DFT results

CH₃C(O)CHC(CH₂)O* → CH₃C(O)CHC(CH)O* + H* on the Si-terminated CoSi₂(111) surface by harmonic transition-state theory on optB88-vdW//rev-vdW-DF2 (remark: the same calculation in rev-vdW-DF2 missed its lab check on barriers; the surface itself rearranges) -> log₁₀ of the forward rate constant k_f (s⁻¹) at 200 °C 5.1, log₁₀ of the forward rate constant k_f (s⁻¹) at 300 °C 6.5, log₁₀ of the forward rate constant k_f (s⁻¹) at 400 °C 7.5, log10 of the reverse reaction rate per site in s⁻¹ at unit coverages and 300 °C 6.3
oxygen atom transfer from the adsorbed CH(O)CHCHCHCH ring to the Rh(111) surface to leave adsorbed Cp by harmonic transition-state theory on r2SCAN+rVV10//rev-vdW-DF2 (remark: the same calculation in rev-vdW-DF2 missed its lab check on barriers; the slab's lower magnetic state isn't used) -> log₁₀ of the forward rate constant k_f (s⁻¹) at 200 °C 7.2, log₁₀ of the forward rate constant k_f (s⁻¹) at 300 °C 8.2, log₁₀ of the forward rate constant k_f (s⁻¹) at 400 °C 8.9, log10 of the reverse reaction rate per site in s⁻¹ at unit coverages and 300 °C -1.9